Simulation summary

r2SCAN+rVV10//rev-vdW-DF2 predicts that CH₃OH adsorbed on the Ru(0001) surface precovered with 5.9 × 10^14 C₂H₅/cm² (cell cross-section 1.02 nm^2) (remark: the same calculation in rev-vdW-DF2 missed its lab check on clean surfaces; it binds differently on the clean surface) has a shift in adsorption energy vs. the clean surface (positive if weaker) of 0.52 eV. HSE06 at r2SCAN's lattice gives N_O–Si_Zn in zinc(II) oxide (charge +1, Cs symmetry, local vibrational mode: the 3rd highest of 10, mainly a stretch of O-Si) (remark: its lab check passed, but had no case like this) an ω_harm of 777 cm⁻¹. RPBE//rev-vdW-DF2 predicts that N₂H₄ adsorbed on the Rh(211) surface with 1.7 preadsorbed acetylacetonate ligands per nm² (1.78 nm² cell, acac: acetylacetonate) (remark: the same calculation in rev-vdW-DF2 missed its lab check on clean surfaces; the clean surface's cell may differ in width) has a shift in adsorption energy vs. the clean surface (positive if weaker) of 0.15 eV. HSE06-D3(BJ)//r2SCAN+rVV10 predicts that the reaction H* + H* → H2(g) (recombinative desorption) at two bonded surface atoms (B-H and N-H) on otherwise bare GaN(101̄0) (periodic surface cell, 1.32 nm²) (remark: r2SCAN+rVV10 missed its lab check on barriers) has an E_a of 2.08 eV and an activation energy of the reverse reaction starting from the adsorbed products of 1.30 eV. r2SCAN gives Mg_Ga–Liᵢ in gallium(III) nitride (net charge 0 e) a Bader charge of one N atom 1.7 Å from the defect center of -1.76 e, an avg. Bader charge (2 N sites, 2.0 Å from defect center) of -1.73 e, an avg. Bader charge (4 Ga sites, 2.7 Å from defect center) of 1.58 e, an avg. Bader charge (2 N sites, 2.9 Å from defect center) of -1.66 e, a Bader charge of one N atom 3.1 Å from the defect center (lower value of the 2 types at that distance) of -1.74 e and a partial charge q from Bader analysis of one N atom 3.1 Å away from the defect center, the higher in signed value of 2 types there of -1.62 e. r2SCAN-D4/SMD//B3LYP-D4 with no outer waters predicts that the aqueous conversion of [Fe(C3H2O4)(OH)(H2O)2]⁻ (trigonal bipyramidal, quintet, ligand bound by 2 carboxyl O) to [Fe(C3H2O4)(OH)(H2O)]⁻ (tetrahedral, quintet, ligand bound by 2 carboxyl O) (balanced by liquid water; ligand, in any protonation state: malonate) (remark: not checked against measurements) has a ΔG⦵ at 25 °C of 8.0 kJ mol⁻¹. r2SCAN+rVV10 predicts that Co_3 on clean hexagonal La₂O₃(0001) (lowest-energy isomer identified, without surface reaction) (remark: this method missed its lab check) has an island binding energy per atom with respect to well-separated adatoms (> 0 if bound) of 1.11 eV, an energy to remove one atom from the cluster as an isolated adatom of 1.98 eV and an energy released per atom on forming the adsorbed cluster from free gas-phase atoms (positive if exothermic) of 2.88 eV. r2SCAN-D4//ωB97X-D3(BJ) gives the oxidative addition reaction RuCl₂(CO)₂ + CH₃OH → RuH(CH₃O)Cl₂(CO)₂ in the gas phase (remark: the same calculation in ωB97M-V missed its lab check on activation energies) a ΔH‡(298 K) relative to separated reactants on the singlet surface of 103.1 kJ mol⁻¹. r2SCAN gives Zn on Hf's site in HfB2 (P6/mmm) (remark: not checked against measurements; may not be converged with the cell's size) a dissolution energy of Zn with elemental bulk Zn and Hf as reference states of 4.63 eV. rev-vdW-DF2//r2SCAN+rVV10 gives the reaction HCl(g) → HCl(surface, split or whole) on H-saturated 4H-SiC(0001) (one H on each topmost Si) after 6.1 HCl/nm² of adsorption (0.98 nm^2 surface supercell) (remark: r2SCAN+rVV10 missed its lab check on metals; a rebuilt layer, which a real surface needn't reach; on the hexagonally stacked one of this polytype's two terraces) an integral reaction energy at this coverage, averaged from zero coverage of -0.58 eV and an incremental reaction energy, averaged from 4.1 per nm² up to this coverage of -0.55 eV. r2SCAN+rVV10 predicts that WO₃(001) (monoclinic, initially bare) after O → S substitution at 1.8 nm⁻² (1.08 nm^2 surface supercell) has a mean Bader charge before modification of surface W bonded to 1 S of the added atoms of 3.12 e, a final-state mean Bader charge of surface tungsten bonded to 1 added S of 2.80 e, an initial mean bond distance to back-bonded O neighbors, intact bonds, for surface W that takes up 1 added S of 2.007 Å and a mean W–O back-bond length after modification, intact back bonds of surface W bonded to 1 added S of 2.008 Å. RPBE//rev-vdW-DF2 gives SiHI₂ adsorbed on the CH₃O-precovered Si-terminated NbSi₂(101̄2) surface (7.8 CH₃O/nm²) (cell cross-section 1.53 nm^2) (remark: the same calculation in rev-vdW-DF2 missed its lab check on clean surfaces; the surface itself rearranges; includes a transfer of charge that depends on the cell, and is probably overstated; an adsorbed state may be short-lived; it binds differently on the clean surface) a shift in adsorption energy vs. the clean surface (positive if weaker) of 1.01 eV.